Crystal  Space group  Case  Functional  Remark  Result
wurtzite AlN  P63mc  Hf on Al's site next to a vacancy of N, charge 0, spin 1, about Cs symmetry, nucleus: N with 4 Al at 1.90 to 1.93 Å and 1 Hf at 2.90 Å, 2.9 Å from the atom with the most spin  DFT-HSE06  -  isotropic ¹⁴N hfcc 10.8 MHz; nitrogen-14 anisotropic hyperfine parameter (A∥ − a)/2 1.10 MHz; C$_Q$(¹⁴N) 0.59 MHz; asymmetry parameter η 0.06; spin density integrated over the atom's Voronoi cell 0.061 electrons; s-orbital spin population in the atom's PAW sphere 0.007 electrons
GaN (gallium nitride)  -  Ca–Sc complex (Ca$_{Ga}$–Sc$_{Ga}$), charge 0, spin 1/2, about C1 symmetry, nucleus: N with 3 Ga at 1.96 to 1.99 Å and 1 Ca at 2.25 Å, with the most spin  DD-PBE0 on HSE06 geometries  -  isotropic ¹⁴N hfcc 25.6 MHz; nitrogen-14 anisotropic hyperfine parameter (A∥ − a)/2 34.3 MHz; C$_Q$(¹⁴N) 3.57 MHz; spin density integrated over the atom's Voronoi cell 0.722 electrons
h-boron nitride  P6$_3$/mmc  Si–H complex (Si$_{B}$–H$_{i}$), at the measured lattice, charge +1, spin 1/2, about Cs symmetry, nucleus: N with 1 H at 1.03 Å, 2 B at 1.52 Å and 1 Si at 1.80 Å, 1.8 Å from the atom with the most spin  DFT-HSE06  this charge is never the stable one  isotropic ¹⁴N hfcc 37.1 MHz; nitrogen-14 anisotropic hyperfine parameter (A∥ − a)/2 3.10 MHz; C$_Q$(¹⁴N) 1.74 MHz; asymmetry parameter η 0.82; spin density integrated over the atom's Voronoi cell 0.061 electrons; s-orbital spin population in the atom's PAW sphere 0.012 electrons